Compound  Symmetry  Case  Method  Remark  E_f [eV]
TiRu₂IrO₈  Cmm2  neutral vacancy on the Ru sublattice (VRu) (site 1 of 2), 24-atom cell, from the pure elements  LAK  doubtful: it includes the strain energy of another functional's geometry  5.0
GeSi5N8  Pm  neutral Ge interstitial, 28-atom cell, from the pure elements  revTPSS  doubtful: it includes the strain energy of another functional's geometry  5.2
2H-molybdenum ditelluride  -  neutral F interstitial defect (Fᵢ), under +2% of biaxial strain in the (0001) plane, 24-atom cell, Te-rich  PET-MAD-S 1.6 (machine-learned potential)  doubtful: it includes the strain energy of another functional's geometry  -1.0
Cs₃As₅O₉  P31m  neutral vacancy on the As sublattice (VAs) (site 2 of 2), 34-atom cell, from the pure elements  DFT-PBE  doubtful  4.5
C15 ZrW₂  -  neutral vacancy on the W sublattice (VW), 24-atom cell, W-rich  DFT (r2SCAN)  -  4.5
Sc₃In₂N₅  C2/m  neutral vacancy on the N sublattice (VN) (next to 1 In and 5 Sc), 30-atom cell, from the pure elements  optB88-vdW  doubtful: it includes the strain energy of another functional's geometry  3.5
YGaAl4N6  Cm  neutral Ga-on-Al antisite (site 4 of 4), 36-atom cell, from the pure elements  DFT (r2SCAN)  doubtful: it includes the strain energy of another functional's geometry  2.0
TiSnSe₄  P3m1  neutral Ti interstitial (Tiᵢ), 24-atom cell, from the pure elements  DFT-PBEsol  doubtful: it includes the strain energy of another functional's geometry  -2.1
TaNb₂MoAl₁₂  Pmmm  neutral vacancy on the Al sublattice (VAl) (site 3 of 6), 32-atom cell, from the pure elements  DFT-PBEsol  -  1.9
NbMoSe₄  P6̄m2  neutral vacancy on the Mo sublattice (VMo), 24-atom cell, from the pure elements  DFT (LDA)  doubtful: it includes the strain energy of another functional's geometry  5.3
rutile GeO2  P42/mnm  neutral Li interstitial, 24-atom cell, Ge-rich  PBE+D3(BJ)  doubtful: it includes the strain energy of another functional's geometry  -0.2
Ba₄FeNiO₈  Pc  neutral vacancy on the O sublattice (VO) (site 4 of 8), 28-atom cell, from the pure elements  r²SCAN+rVV10  doubtful: it includes the strain energy of another functional's geometry  1.4
TiSiO₄ (titanium orthosilicate)  C2/m  neutral vacancy on the O sublattice (VO) (next to 3 Si), 36-atom cell, from the pure elements  DFT (r2SCAN)  -  3.6
LiPt  P6̄m2  neutral vacancy on the Pt sublattice (VPt), 36-atom cell, Pt-rich  DFT-PBE  -  2.3
CuCrS₂ (copper chromium disulfide)  R3m  neutral Cr on the Cu site (CrCu), 28-atom cell, from the pure elements  SevenNet-0 (machine-learned potential)  -  0.2
theta-CuGa₂  -  neutral vacancy on the Cu sublattice (VCu), 24-atom cell, Ga-rich  DFT-PBEsol  -  0.2
PbF₂ (lead(II) fluoride)  R3̄m  neutral vacancy on the Pb sublattice (VPb), under -3% of biaxial strain in the (111) plane, 24-atom cell, Pb-rich  DFT-PBEsol  doubtful  4.8
In₄Se₃S  P3m1  neutral vacancy on the S sublattice (VS), 32-atom cell, from the pure elements  PET-OMat-S+D3(BJ) (machine-learned potential)  -  2.6
Ge₂Si  Pm  neutral vacancy on the Si sublattice (VSi) (site 4 of 4), 24-atom cell, Si-rich  MS2  doubtful: it includes the strain energy of another functional's geometry  3.0
Si₂N₂O (disilicon dinitride oxide)  Cmc2₁  neutral vacancy on the N sublattice (VN), 30-atom cell, from the pure elements  DFT (r2SCAN)  doubtful: it includes the strain energy of another functional's geometry  6.1
CsCl-type TlI  Pm-3m  neutral I vacancy, 32-atom cell, I-rich  DFT (r2SCAN)  -  2.7
Ge7C  P3m1  neutral Ge vacancy (site 7 of 7), 32-atom cell, C-rich  PET-OMat-S (machine-learned potential)  -  2.2
Pd₂Si (palladium silicide)  P31m  neutral Pd on the Si site (PdSi) (site 2 of 2), 27-atom cell, Si-rich  DFT-PBEsol  -  5.4
Pt (platinum)  Fm3̄m  neutral O interstitial defect (Oᵢ), 27-atom cell, from the pure elements  DFT-PBEsol  doubtful  2.4